## Hf2ON2 (P1)
r2SCAN meta-GGA results
effective hole mass 26° away from the [011] direction: 0.76 m0
effective hole mass along a direction 10° from the a axis: 1.4 m0
effective hole mass 6° away from the [01−1] direction: 3.6 m0

## NiRh2F11 (Iba2)
r²SCAN+U+rVV10 results
electric field gradient V_zz at Ni: 4.34 ×10²¹ V/m²
quadrupole asymmetry parameter for nickel: 0.70
Ni quadrupolar coupling constant C_Q (absolute value): 17.0 MHz
max. NQR freq. (Ni): 9.17 MHz
electric field gradient V_zz at Rh: 12.4 ×10²¹ V/m²
quadrupole asymmetry parameter for rhodium: 0.53